DFT results

| Compound | System | Theory | Remark | Result |
|---|---|---|---|---|
| reaction Ru(EtCp)(dmpd)* → Ru(CH3C(CH)CHC(CH2)CH3)(EtCp)* + H* on Ru(0001) precovered with 1.3 dmpd per nm² | 1.59 nm² cell, dmpd: 2,4-dimethylpentadienyl | rev-vdW-DF2 | this method missed its lab check on clean surfaces' barriers | activation energy from the adsorbed reactant 0.67 eV |
| *BH3 → *BH2 + *H on Mo(110) predosed with fluorine to 10.7 atoms nm⁻² | 1.12 nm² cell | optB88-vdW//rev-vdW-DF2 | the same calculation in rev-vdW-DF2 missed its lab check on clean surfaces' barriers; the layer rearranges into a higher form than its reference, and a lower one may exist; the layer has a lower arrangement that the search missed | activation energy from the adsorbed reactant 0.18 eV; E_a of the reverse step, with the products adsorbed apart as the reference 0.45 eV |
| Rh(c-CH2CHCHCHCHCH)* → Rh* + c-CH2CHCHCHCHCH* on Rh(111) | - | rev-vdW-DF2 | this method missed its lab check; DFT didn't follow the whole path | activation energy from the adsorbed reactant 0.80 eV |
| the reaction (CH3)3CNH* → (CH3)3CN* + H* on Si-terminated hexagonal MoSi2(10-11) | - | rev-vdW-DF2 | this method missed its lab check | activation energy from the adsorbed reactant 1.06 eV |